DFT results

| Compound | Symmetry | System | measured | Method | Remark | Result |
|---|---|---|---|---|---|---|
| Ga4Al2N4SbP | Cm, no. 8 | - | - | hybrid DFT (HSE06) | doubtful: the cell and its end members may not have kept one structure | enthalpy of mixing ΔH_mix from the Imm2 end members Ga2AlN2P and Ga2AlN2Sb 39.30 meV atom⁻¹ |
| Sc6AlGaSi4 | C2/m, no. 12 | +1.6% biaxial strain in the (001) plane | - | DFT (r2SCAN) | - | longest Al–X distance (X = first-shell neighbor) 2.844 Å; perpendicular strain ε⊥ along the (001) normal -0.386 % |
| TlSeS | P21/c | - | - | DFT (r2SCAN) | - | E_f -0.09 eV atom⁻¹ |
| GeSe2 | I-42d | on the lattice of GeS2 | unstrained GeSe2 (P21/c): band gap 2.5 eV (crystalline) | r²SCAN0 | - | calculated smallest direct gap 2.719 eV |
| Mg3Zn3S2Te3Se | Cm, no. 8 | -2% uniaxial strain along [010] | - | DFT (r2SCAN) | - | atomic volume 26.2 Å^3/atom |
| CaLa3Fe4C4 | I4mm | - | - | PET-OMat-S (machine-learned potential) | - | E_f -0.21 eV atom⁻¹ |
| CsHgBiBr3Cl3 | P1, no. 1 | on the lattice of RbHgBiBr3Cl3 | - | r²SCAN+D4 | - | mean electronic dielectric constant ε∞ 3.307; mean long-wavelength refractive index 1.819 |
| BiSb3STe5 | Pm, no. 6 | +2.4% uniaxial strain along [001], other dimensions held | - | r²SCAN+D3(BJ) | - | ⟨dNN⟩ 2.912 Å; smallest first-neighbour distance of bismuth 2.951 Å; longest Bi–X distance (X = first-shell neighbor) 3.155 Å |
| InGaSe2 | R3m, no. 160 | - | - | DFT (PBEsol) | without LO-TO splitting | highest Γ-point phonon frequency 192 cm⁻¹ |
| BaH2CdO2Cl2 | P3m1, no. 156 | - | - | mBEEF | - | electron effective mass 0.55 m0 |
| Ge2Te2SSe | Cm, no. 8 | - | - | rVV10 | - | DOS near EF (about ±0.4 eV) 0.408 states/eV per atom; highest phonon frequency at q = 0 for the cell used in the calculation 348.1 cm⁻¹; enthalpy of mixing ΔH_mix from the Cm end members Ge2S3Se and Ge2Te3Se 13.92 meV atom⁻¹ |
| ScZrN | P-6m2, no. 187 | -0.75% biaxial strain in the (11-20) plane | - | r²SCAN+SOC | - | DOS near EF (about ±0.2 eV) 0.331 states/eV per atom; elastic strain energy 1.561 meV atom⁻¹; mean biaxial stress (tension positive) -2.116 GPa |